Simulation summary

Q: What does HSE06 on r2SCAN geometries give for Ta-doped cubic SrTiO3 (Pm-3m) with 12.5% of the Ti sites substituted (2.1×10²¹ cm⁻³) (periodic array of neutral dopants, at the undoped r2SCAN lattice, no spin-orbit coupling) (remark: not checked against measurements; forms that distort the whole host were lower)?
A: The mean energy of the minority-spin Ta d level in the conduction band (above the valence band edge) is 6.37 eV, the bottom of the minority-spin Ta d level in the conduction band (above the valence band edge) is 6.34 eV, the top of the minority-spin Ta d level in the conduction band (above the valence band edge) is 6.37 eV, the filling of the minority-spin Ta d level in the conduction band is 0.0 % and the share on Ta of the minority-spin Ta d level in the conduction band is 53 %.